## α-cristobalite SiO2(101) surface with a single-silanol density of 4.9 nm⁻², reaction O-Ta(NMe2)4* + H2O → O-Ta(NMe2)3(OH)* + HNMe2 (co-reactant's ligand exchange; following O-H* + Ta(NMe2)5 → O-Ta(NMe2)4* + HNMe2; the grafted Ta is bonded to one O of the surface), surface supercell of 1.63 nm²
RPBE//r2SCAN+rVV10 results
remark: not checked against measurements
energy of adsorption before reaction, with negative values for bound states: -0.34 eV
energy change on going from the separated reactants to the separated products: -0.89 eV
reaction energy from separated reactants to separated products, best site found: -1.23 eV
reaction energy from separated reactants to adsorbed products, before desorption: -0.89 eV
E_des of the gaseous product: 0.00 eV